Calculated properties

A neutral Ca vacancy defect (Vac_Ca) in rhombohedral CaHfO2F2 in #160 (24-atom cell) was studied in DFT (PBEsol), where its average outward displacement of the defect's nearest neighbors equals 0.115 angstrom and its largest atomic shift in the host crystal equals 0.151 angstrom. Within DFT (PBE), rhombohedral Ru4CuAg3 in #166 (remark: doubtful: it includes the strain energy of another functional's geometry) is found to have a mixing energy relative to RuCu and RuAg in the R-3m structure of 23.02 meV atom⁻¹.